DFT results

| formula | symmetry | theory | remark | ΔE$_f$ [eV atom⁻¹] |
|---|---|---|---|---|
| hexagonal Hf$_2$CuC | P6$_3$/mmc, hexagonal | r2SCAN meta-GGA | - | -0.5 |
| trigonal GaAl$_2$BP$_4$ | P3m1, trigonal | r2SCAN meta-GGA | - | -0.4 |
| trigonal In$_3$P$_2$As | P3m1, trigonal | r2SCAN+rVV10+SOC | - | -0.4 |
| ZrAg3 | P63/mmc | r2SCAN+SOC | - | 0.0 |
| AgInSTe | I212121 | r2SCAN-L | doubtful: it includes the strain energy of another functional's geometry | -0.4 |
| tetragonal Ti$_2$MoNi | P4/mmm, tetragonal | SevenNet-0 (machine-learned potential) | - | -0.4 |
| CaMgSeS | Amm2 | SevenNet-0+D3(BJ) (machine-learned potential) | - | -1.7 |
| orthorhombic Sc$_2$ZrN$_3$ | Immm, orthorhombic | r2SCAN+SOC | - | -2.2 |